MnCo4Ge6 (No. 164), without spin polarization by r²SCAN -> calculated density 8.64 g/cm^3, cohesive energy Ec 3.96 eV per atom, D(EF) 0.713 per eV per atom
Zr2Ru (No. 123) by r²SCAN -> calculated density 8.20 g/cm^3, energy relative to competing phases 22 meV per atom, cohesive energy Ec 6.35 eV per atom, D(EF) 0.57 per eV per atom